Computed values

formula, space group, method, remark, formation energy [eV/atom]
BaIrGe, P4/nmm, r2SCAN meta-GGA, -, -0.67
La2InSi, #225, GGA-PBEsol, -, -0.45
Hf3Pd2Zn, P4mm, HSE06 hybrid DFT, doubtful: it includes the strain energy of another functional's geometry, -0.56
TaWSSe3, P3m1, rVV10, -, -0.70